First-principles data

Mg2RhZn6 (space group P-3m1) by r²SCAN → heat of formation -0.19 eV per atom
ScBiK2Te4 (space group P2/m, No. 10) by r2SCAN+rVV10 → heat of formation -1.10 eV per atom
PtAgF4 (space group I4/mcm, No. 140) by r²SCAN → heat of formation -1.30 eV per atom
Zn3Pd2Sr (space group Cmcm, No. 63) by r²SCAN → heat of formation -0.54 eV per atom
NaBaMoF6 (space group P312) by r2SCAN+U → heat of formation -3.33 eV per atom
hafnium monosulfide (HfS) (space group I41md, No. 109) by r²SCAN → heat of formation -1.66 eV per atom
Ir2ScSi2 (space group I4/mmm, No. 139) by r²SCAN → heat of formation -1.06 eV per atom
Bi3Pd12Zr (space group P4/mmm, No. 123) by r²SCAN → heat of formation -0.37 eV per atom
CuV9 (space group Cmmm, No. 65) by r²SCAN → heat of formation 0.01 eV per atom
Ti2YNa3Te6 (space group C2/m, No. 12) by r2SCAN+rVV10 → heat of formation -1.15 eV per atom
Cs3Ag3As2 (space group R-3m) by r2SCAN+rVV10 → heat of formation -0.44 eV per atom
WTiB (space group Cmcm, No. 63) by r²SCAN → heat of formation -0.61 eV per atom
BiPd2Sr2 (space group C2/c, No. 15) by r2SCAN+rVV10 → heat of formation -0.76 eV per atom
UTm2Na2S6 (space group C2/m, No. 12) by r²SCAN → heat of formation -2.04 eV per atom
Fe3CrP4 (space group Pm, No. 6) by r²SCAN → heat of formation -0.44 eV per atom
Zr2Ni2Sn (space group Cmmm) by r²SCAN → heat of formation -0.56 eV per atom